Calculated properties

Na2PdC2 [P-3m1] by r2SCAN => magnetic moment 0.00 μB per atom
RhV4S8 [P-1] by r2SCAN => shear modulus μ 49 GPa, elastic modulus 120 GPa
holmium digallide [P6/mmm], (10-11)-oriented surface by RPBE => H adsorption energy (RPBE) -0.24 eV
Hf5O9S [P21/c], face: (5 1 1) by r2SCAN => mean surface energy of the equilibrium morphology 0.93 J/m², area fraction of the dominant facet family in the Wulff shape 53 %, flatness of the equilibrium crystal shape 2.9, elongation ratio of the Wulff shape 1.12, equilibrium morphology sphericity 0.74, 5 nm particle formation energy -3.459 eV atom⁻¹
CaBi2O(BO3)2 [Pnma] by r2SCAN+rVV10 => volume 12.5 Å³/atom
K3Ba(CN2)(OCN)3 [P1] by r2SCAN => self-trapped hole (STH) binding energy 0.70 eV, depth of the hole polaron level 1.53 eV
dichromium phosphide [P21/m] by r2SCAN => highest magnetic moment on any atom 2.11 Bohr magnetons, net magnetization 0.00 T, Fermi-level spin polarization magnitude 0.00 %, FM stabilisation energy against the most favourable competing order -139 meV per magnetic atom
Lu15In4NbN20 [R3m] by r2SCAN => bulk elastic modulus 193 GPa
NaTi4SiN3 [Cmcm] by r2SCAN => volume 13.3 Å³/atom
LiRuO3 [C2/c] by r2SCAN => volume 11.0 Å³/atom
LiTlCd2Te4 [I-42m] by the study of doping limits (r2SCAN+rVV10, against HSE06's band edges) => E_pin(p-type) − E_VBM 0.61 eV, n-type Fermi-level limit below E_C 0.55 eV
RbCoSe2 [C2/c], (010) surface by r2SCAN+rVV10 => work function Φ 4.09 eV